Task: estimate the binary-encounter-Bethe (BEB) theory on Hartree-Fock orbitals with an ωB97M-V threshold result for gaseous Ti(SH) (name: (sulfanyl)titanium) (remark: not checked against measurements; its ionization threshold is unsure; Hartree-Fock's electronic state may differ from DFT's).
Answer: Maxwellian electron-impact ionization rate coefficient at T$_{e}$ = 2 eV 1.4e-15 m³/s, Maxwellian electron-impact ionization rate coefficient at T$_{e}$ = 3 eV 6.5e-15 m³/s, Maxwellian electron-impact ionization rate coefficient at T$_{e}$ = 5 eV 2.7e-14 m³/s and Maxwellian electron-impact ionization rate coefficient at T$_{e}$ = 10 eV 9.4e-14 m³/s

Task: estimate the binary-encounter-Bethe (BEB) theory on Hartree-Fock orbitals with an ωB97M-V threshold result for gaseous ReOF (name: fluorooxorhenium) (remark: not checked against measurements; Hartree-Fock's electronic state may differ from DFT's).
Answer: Maxwellian electron-impact ionization rate coefficient at T$_{e}$ = 2 eV 1.6e-16 m³/s, Maxwellian electron-impact ionization rate coefficient at T$_{e}$ = 3 eV 1.3e-15 m³/s, Maxwellian electron-impact ionization rate coefficient at T$_{e}$ = 5 eV 8.1e-15 m³/s and Maxwellian electron-impact ionization rate coefficient at T$_{e}$ = 10 eV 4.3e-14 m³/s

Task: estimate the binary-encounter-Bethe (BEB) theory on Hartree-Fock orbitals with an ωB97M-V threshold result for gaseous allyl (name: allyl radical) (remark: not checked against measurements).
Answer: Maxwellian electron-impact ionization rate coefficient at T$_{e}$ = 2 eV 2.9e-16 m³/s, Maxwellian electron-impact ionization rate coefficient at T$_{e}$ = 3 eV 1.8e-15 m³/s, Maxwellian electron-impact ionization rate coefficient at T$_{e}$ = 5 eV 1e-14 m³/s and Maxwellian electron-impact ionization rate coefficient at T$_{e}$ = 10 eV 5.1e-14 m³/s

Q: What does binary-encounter-Bethe (BEB) theory on Hartree-Fock orbitals with an ωB97M-V threshold give for gaseous SnMe2(OMe) (name: methoxodimethyltin) (remark: not checked against measurements)?
A: The Maxwellian electron-impact ionization rate coefficient at T$_{e}$ = 2 eV is 5.9e-16 m³/s, the Maxwellian electron-impact ionization rate coefficient at T$_{e}$ = 3 eV is 3.6e-15 m³/s, the Maxwellian electron-impact ionization rate coefficient at T$_{e}$ = 5 eV is 2.1e-14 m³/s and the Maxwellian electron-impact ionization rate coefficient at T$_{e}$ = 10 eV is 1e-13 m³/s.

Task: estimate the binary-encounter-Bethe (BEB) theory on Hartree-Fock orbitals with an ωB97M-V threshold result for gaseous SbOF3 (name: trifluorooxoantimony) (remark: not checked against measurements).
Answer: Maxwellian electron-impact ionization rate coefficient at T$_{e}$ = 2 eV 4.5e-17 m³/s, Maxwellian electron-impact ionization rate coefficient at T$_{e}$ = 3 eV 5.1e-16 m³/s, Maxwellian electron-impact ionization rate coefficient at T$_{e}$ = 5 eV 4.5e-15 m³/s and Maxwellian electron-impact ionization rate coefficient at T$_{e}$ = 10 eV 3.2e-14 m³/s

Task: estimate the binary-encounter-Bethe (BEB) theory on Hartree-Fock orbitals with an ωB97M-V threshold result for gaseous Mo(cod)(CO)4 (name: tetracarbonyl(1,5-cyclooctadiene)molybdenum) (remark: not checked against measurements; Hartree-Fock's electronic state may differ from DFT's).
Answer: Maxwellian electron-impact ionization rate coefficient at T$_{e}$ = 2 eV 1.5e-15 m³/s, Maxwellian electron-impact ionization rate coefficient at T$_{e}$ = 3 eV 8.6e-15 m³/s, Maxwellian electron-impact ionization rate coefficient at T$_{e}$ = 5 eV 4.6e-14 m³/s and Maxwellian electron-impact ionization rate coefficient at T$_{e}$ = 10 eV 2.2e-13 m³/s

Q: What does binary-encounter-Bethe (BEB) theory on Hartree-Fock orbitals with an ωB97M-V threshold give for gaseous ReCl3 (name: rhenium trichloride) (remark: not checked against measurements; Hartree-Fock's electronic state may differ from DFT's)?
A: The Maxwellian electron-impact ionization rate coefficient at T$_{e}$ = 2 eV is 2.4e-16 m³/s, the Maxwellian electron-impact ionization rate coefficient at T$_{e}$ = 3 eV is 2.2e-15 m³/s, the Maxwellian electron-impact ionization rate coefficient at T$_{e}$ = 5 eV is 1.6e-14 m³/s and the Maxwellian electron-impact ionization rate coefficient at T$_{e}$ = 10 eV is 9.1e-14 m³/s.

Q: What does binary-encounter-Bethe (BEB) theory on Hartree-Fock orbitals with an ωB97M-V threshold give for gaseous IrH(PF3)3 (name: hydridotris(trifluorophosphine)iridium) (remark: not checked against measurements; Hartree-Fock's electronic state may differ from DFT's)?
A: The Maxwellian electron-impact ionization rate coefficient at T$_{e}$ = 2 eV is 3.3e-16 m³/s, the Maxwellian electron-impact ionization rate coefficient at T$_{e}$ = 3 eV is 2.5e-15 m³/s, the Maxwellian electron-impact ionization rate coefficient at T$_{e}$ = 5 eV is 1.7e-14 m³/s and the Maxwellian electron-impact ionization rate coefficient at T$_{e}$ = 10 eV is 1e-13 m³/s.

Task: estimate the binary-encounter-Bethe (BEB) theory on Hartree-Fock orbitals with an ωB97M-V threshold result for gaseous Hf(NMe2) (name: (dimethylamido)hafnium) (remark: not checked against measurements; Hartree-Fock's electronic state may differ from DFT's).
Answer: Maxwellian electron-impact ionization rate coefficient at T$_{e}$ = 2 eV 3e-15 m³/s, Maxwellian electron-impact ionization rate coefficient at T$_{e}$ = 3 eV 1.2e-14 m³/s, Maxwellian electron-impact ionization rate coefficient at T$_{e}$ = 5 eV 4.3e-14 m³/s and Maxwellian electron-impact ionization rate coefficient at T$_{e}$ = 10 eV 1.4e-13 m³/s

Q: What does binary-encounter-Bethe (BEB) theory on Hartree-Fock orbitals with an ωB97M-V threshold give for gaseous Mo(NCMe) (name: (acetonitrile)molybdenum) (remark: not checked against measurements; Hartree-Fock's electronic state may differ from DFT's)?
A: The Maxwellian electron-impact ionization rate coefficient at T$_{e}$ = 2 eV is 9.8e-16 m³/s, the Maxwellian electron-impact ionization rate coefficient at T$_{e}$ = 3 eV is 5.3e-15 m³/s, the Maxwellian electron-impact ionization rate coefficient at T$_{e}$ = 5 eV is 2.5e-14 m³/s and the Maxwellian electron-impact ionization rate coefficient at T$_{e}$ = 10 eV is 1e-13 m³/s.

Q: What does binary-encounter-Bethe (BEB) theory on Hartree-Fock orbitals with an ωB97M-V threshold give for gaseous RhF2(NH2) (name: amidodifluororhodium) (remark: not checked against measurements; Hartree-Fock's electronic state may differ from DFT's; a ground state's spin is unsure)?
A: The Maxwellian electron-impact ionization rate coefficient at T$_{e}$ = 2 eV is 8e-17 m³/s, the Maxwellian electron-impact ionization rate coefficient at T$_{e}$ = 3 eV is 8.5e-16 m³/s, the Maxwellian electron-impact ionization rate coefficient at T$_{e}$ = 5 eV is 7.1e-15 m³/s and the Maxwellian electron-impact ionization rate coefficient at T$_{e}$ = 10 eV is 4.6e-14 m³/s.

Q: What does binary-encounter-Bethe (BEB) theory on Hartree-Fock orbitals with an ωB97M-V threshold give for gaseous SiH2(NCMe) (name: (acetonitrile)dihydridosilicon) (remark: not checked against measurements)?
A: The Maxwellian electron-impact ionization rate coefficient at T$_{e}$ = 2 eV is 1.3e-15 m³/s, the Maxwellian electron-impact ionization rate coefficient at T$_{e}$ = 3 eV is 6.2e-15 m³/s, the Maxwellian electron-impact ionization rate coefficient at T$_{e}$ = 5 eV is 2.6e-14 m³/s and the Maxwellian electron-impact ionization rate coefficient at T$_{e}$ = 10 eV is 9.8e-14 m³/s.

Task: estimate the binary-encounter-Bethe (BEB) theory on Hartree-Fock orbitals with an ωB97M-V threshold result for gaseous LaF3 (name: lanthanum trifluoride) (remark: not checked against measurements; Hartree-Fock's electronic state may differ from DFT's).
Answer: Maxwellian electron-impact ionization rate coefficient at T$_{e}$ = 2 eV 3.4e-17 m³/s, Maxwellian electron-impact ionization rate coefficient at T$_{e}$ = 3 eV 4.7e-16 m³/s, Maxwellian electron-impact ionization rate coefficient at T$_{e}$ = 5 eV 4.6e-15 m³/s and Maxwellian electron-impact ionization rate coefficient at T$_{e}$ = 10 eV 3.3e-14 m³/s

Q: What does binary-encounter-Bethe (BEB) theory on Hartree-Fock orbitals with an ωB97M-V threshold give for gaseous GeH2(GeH3) (name: (germyl)dihydridogermanium) (remark: not checked against measurements)?
A: The Maxwellian electron-impact ionization rate coefficient at T$_{e}$ = 2 eV is 5.1e-16 m³/s, the Maxwellian electron-impact ionization rate coefficient at T$_{e}$ = 3 eV is 3.3e-15 m³/s, the Maxwellian electron-impact ionization rate coefficient at T$_{e}$ = 5 eV is 1.8e-14 m³/s and the Maxwellian electron-impact ionization rate coefficient at T$_{e}$ = 10 eV is 8.1e-14 m³/s.

Task: estimate the binary-encounter-Bethe (BEB) theory on Hartree-Fock orbitals with an ωB97M-V threshold result for gaseous Mo(NMe2)2 (name: bis(dimethylamido)molybdenum) (remark: not checked against measurements; Hartree-Fock's electronic state may differ from DFT's).
Answer: Maxwellian electron-impact ionization rate coefficient at T$_{e}$ = 2 eV 1.2e-15 m³/s, Maxwellian electron-impact ionization rate coefficient at T$_{e}$ = 3 eV 6.6e-15 m³/s, Maxwellian electron-impact ionization rate coefficient at T$_{e}$ = 5 eV 3.4e-14 m³/s and Maxwellian electron-impact ionization rate coefficient at T$_{e}$ = 10 eV 1.6e-13 m³/s

Task: estimate the binary-encounter-Bethe (BEB) theory on Hartree-Fock orbitals with an ωB97M-V threshold result for gaseous ZnEt2(NHMe2) (name: (dimethylamine)diethylzinc) (remark: not checked against measurements).
Answer: Maxwellian electron-impact ionization rate coefficient at T$_{e}$ = 2 eV 7.3e-16 m³/s, Maxwellian electron-impact ionization rate coefficient at T$_{e}$ = 3 eV 4.9e-15 m³/s, Maxwellian electron-impact ionization rate coefficient at T$_{e}$ = 5 eV 3e-14 m³/s and Maxwellian electron-impact ionization rate coefficient at T$_{e}$ = 10 eV 1.5e-13 m³/s

Task: estimate the binary-encounter-Bethe (BEB) theory on Hartree-Fock orbitals with an ωB97M-V threshold result for gaseous NbH3 (name: niobium trihydride) (remark: not checked against measurements; Hartree-Fock's electronic state may differ from DFT's; a structure keeps a stray imaginary mode).
Answer: Maxwellian electron-impact ionization rate coefficient at T$_{e}$ = 2 eV 4.5e-16 m³/s, Maxwellian electron-impact ionization rate coefficient at T$_{e}$ = 3 eV 3e-15 m³/s, Maxwellian electron-impact ionization rate coefficient at T$_{e}$ = 5 eV 1.6e-14 m³/s and Maxwellian electron-impact ionization rate coefficient at T$_{e}$ = 10 eV 6.7e-14 m³/s

Task: estimate the binary-encounter-Bethe (BEB) theory on Hartree-Fock orbitals with an ωB97M-V threshold result for gaseous [MgBr2]2 (name: magnesium dibromide dimer) (remark: not checked against measurements).
Answer: Maxwellian electron-impact ionization rate coefficient at T$_{e}$ = 2 eV 6.7e-16 m³/s, Maxwellian electron-impact ionization rate coefficient at T$_{e}$ = 3 eV 5.6e-15 m³/s, Maxwellian electron-impact ionization rate coefficient at T$_{e}$ = 5 eV 3.5e-14 m³/s and Maxwellian electron-impact ionization rate coefficient at T$_{e}$ = 10 eV 1.7e-13 m³/s

Q: What does binary-encounter-Bethe (BEB) theory on Hartree-Fock orbitals with an ωB97M-V threshold give for gaseous RuMe3 (name: trimethylruthenium) (remark: not checked against measurements; Hartree-Fock's electronic state may differ from DFT's)?
A: The Maxwellian electron-impact ionization rate coefficient at T$_{e}$ = 2 eV is 5.8e-16 m³/s, the Maxwellian electron-impact ionization rate coefficient at T$_{e}$ = 3 eV is 3.9e-15 m³/s, the Maxwellian electron-impact ionization rate coefficient at T$_{e}$ = 5 eV is 2.3e-14 m³/s and the Maxwellian electron-impact ionization rate coefficient at T$_{e}$ = 10 eV is 1.1e-13 m³/s.

Task: estimate the binary-encounter-Bethe (BEB) theory on Hartree-Fock orbitals with an ωB97M-V threshold result for gaseous GeF4 (name: germanium tetrafluoride) (remark: not checked against measurements; its ionization threshold is unsure).
Answer: Maxwellian electron-impact ionization rate coefficient at T$_{e}$ = 2 eV 6.9e-18 m³/s, Maxwellian electron-impact ionization rate coefficient at T$_{e}$ = 3 eV 1.5e-16 m³/s, Maxwellian electron-impact ionization rate coefficient at T$_{e}$ = 5 eV 2.2e-15 m³/s and Maxwellian electron-impact ionization rate coefficient at T$_{e}$ = 10 eV 2.1e-14 m³/s

Q: What does binary-encounter-Bethe (BEB) theory on Hartree-Fock orbitals with an ωB97M-V threshold give for gaseous PH2Br (name: bromophosphine) (remark: not checked against measurements)?
A: The Maxwellian electron-impact ionization rate coefficient at T$_{e}$ = 2 eV is 2.7e-16 m³/s, the Maxwellian electron-impact ionization rate coefficient at T$_{e}$ = 3 eV is 2.2e-15 m³/s, the Maxwellian electron-impact ionization rate coefficient at T$_{e}$ = 5 eV is 1.4e-14 m³/s and the Maxwellian electron-impact ionization rate coefficient at T$_{e}$ = 10 eV is 6.7e-14 m³/s.

Task: estimate the binary-encounter-Bethe (BEB) theory on Hartree-Fock orbitals with an ωB97M-V threshold result for gaseous Ru(C6H6)2 (name: bis(benzene)ruthenium) (remark: not checked against measurements; Hartree-Fock's electronic state may differ from DFT's).
Answer: Maxwellian electron-impact ionization rate coefficient at T$_{e}$ = 2 eV 2.2e-15 m³/s, Maxwellian electron-impact ionization rate coefficient at T$_{e}$ = 3 eV 1.1e-14 m³/s, Maxwellian electron-impact ionization rate coefficient at T$_{e}$ = 5 eV 5.6e-14 m³/s and Maxwellian electron-impact ionization rate coefficient at T$_{e}$ = 10 eV 2.5e-13 m³/s

Task: estimate the binary-encounter-Bethe (BEB) theory on Hartree-Fock orbitals with an ωB97M-V threshold result for gaseous Ga(O)Me (name: methyloxogallium) (remark: not checked against measurements).
Answer: Maxwellian electron-impact ionization rate coefficient at T$_{e}$ = 2 eV 2.7e-16 m³/s, Maxwellian electron-impact ionization rate coefficient at T$_{e}$ = 3 eV 1.9e-15 m³/s, Maxwellian electron-impact ionization rate coefficient at T$_{e}$ = 5 eV 1.1e-14 m³/s and Maxwellian electron-impact ionization rate coefficient at T$_{e}$ = 10 eV 5.4e-14 m³/s

Q: What does binary-encounter-Bethe (BEB) theory on Hartree-Fock orbitals with an ωB97M-V threshold give for gaseous MoOClI (name: chloroiodooxomolybdenum) (remark: not checked against measurements; its ionization threshold is unsure; Hartree-Fock's electronic state may differ from DFT's)?
A: The Maxwellian electron-impact ionization rate coefficient at T$_{e}$ = 2 eV is 3.8e-16 m³/s, the Maxwellian electron-impact ionization rate coefficient at T$_{e}$ = 3 eV is 3.1e-15 m³/s, the Maxwellian electron-impact ionization rate coefficient at T$_{e}$ = 5 eV is 2e-14 m³/s and the Maxwellian electron-impact ionization rate coefficient at T$_{e}$ = 10 eV is 9.7e-14 m³/s.